DFT results

With LDA, we obtain for WC-type MoC (-1% strain applied along the [1-100] axis) a DOS within ~0.2 eV of E_F of 0.207 states/eV per atom, an average Fermi velocity of 5.792 10⁵ m/s, a total energy per atom referenced to zero strain of 2.114 meV/atom and a σ_uniaxial (tensile > 0) of -6.438 GPa.